Simulation summary

AlIn5SbAs5 (P1)
functional: WC
remark: doubtful: it includes the strain energy of another functional's geometry
mixing enthalpy with respect to Cm In6SbAs5 and Cm Al6SbAs5: 4.345 meV per atom